formula  system  method  remark  cation layer 1–2 spacing change vs. bulk (layer 1 on the higher-E_vac side) [%]  cation layer 2–3 spacing change vs. bulk (layer 1 on the higher-E_vac side) [%]  cation layer 3–4 spacing change vs. bulk (layer 1 on the higher-E_vac side) [%]  cation layer 4–5 spacing change vs. bulk (layer 1 on the higher-E_vac side) [%]  cation layer 5–6 spacing change vs. bulk (layer 1 on the higher-E_vac side) [%]
free-standing (110) slab of tetragonal (P42/nmc) Hf0.5Zr0.5O2 with 6 cation layers  hkl for a 3.6 × 3.6 × 5.2 Å cell, Hf/Zr planes alternating, 1 × (O → 2 Cl) per face per 26 Å²  r²SCAN+rVV10  not checked against measurements; the film left that phase as it relaxed, and what it became depends on the search  6.0  4.6  4.5  4.6  5.5